* hydroxylated α-cristobalite SiO2(101) with 4.9 single silanols per nm², reaction O-H* + SiMe3Cl + pyridine → O-SiMe3* + pyridine·HCl (first ligand exchange), 1.63 nm² cell: HSE06-D3(BJ)//r2SCAN+rVV10 (remark: not checked against measurements) E_coads of both molecules before reaction, negative = bound -1.55 eV, reaction energy ΔE, separated reactants → separated products -0.79 eV, ΔE_rxn from the separated reactants to the separated products, at the most favourable site found -0.89 eV, product-complex energy relative to the separated reactants (products adsorbed, not yet desorbed) -1.73 eV, E_des of the gaseous product 0.94 eV
* H-terminated Si(111) with one H per top-layer Si atom, etch step (*Si)SiF3 + HF(g) + H2O(g) → *SiH + H2O(g) + SiF4(g) (HF breaking the last Si-Si back bond, with H2O as the proton's relay; once the site has reacted with 2 HF), 1.15 nm² cell: rev-vdW-DF2//r2SCAN+rVV10 (remark: not checked against measurements) total adsorption energy of both molecules before reaction, negative if bound -0.73 eV, ΔE (separated reactants → separated products, best site) -1.59 eV, final-state energy before desorption, relative to the separated reactants -1.35 eV